Computed values

formula  space group  system  theory  remark  E_form [eV atom⁻¹]
NbVO₅  Cc  -  PBEsol  -  -2.54
Cu2ZnGeTe4  Aem2  -  HSE06  doubtful: it includes the strain energy of another functional's geometry  -0.24
Sr₂Ti₂SnO₈  C2/m  -  HSE06  -  -2.86
TiPtIn  P63/mmc  -  r2SCAN  -  -0.66
Ca₂AgBiTe₄  P2/m  -  r2SCAN  -  -0.96
SrCaPt2Al6  Amm2  -  PBEsol  -  -0.66
Si₃GeC₄  Cm  ordered Cm structure with 33% unlike-atom pairs  PBEsol  -  -0.11
UCu2Si2  I4/mmm  -  MACE-MPA-0 (machine-learned potential)  -  -0.31